cubic diamond (Fd-3m) with 3.12% substitution of C by Sn (dopant density 5.5×10²¹ cm⁻³), neutral dopants in a periodic supercell, undoped r2SCAN lattice parameters, without SOC by r²SCAN (remark: not checked against measurements) => mean energy of the Sn p level in the valence band above the valence band edge -1.42 eV, bottom of the Sn p level in the valence band (above the valence band edge) -1.74 eV, top of the Sn p level in the valence band above the valence band edge -0.97 eV, occupation of the Sn p level in the valence band 100 %, share on Sn of the Sn p level in the valence band 29 %